Computed values

Crystal  Symmetry  Case  Theory  Remark  Energy of formation [eV]
Y3AuAl3Si2  #157  neutral Au antisite on the Y site (AuY), 54-atom cell, μ_i = μ_i(pure element)  r2SCAN+SOC  doubtful: it includes the strain energy of another functional's geometry  2.2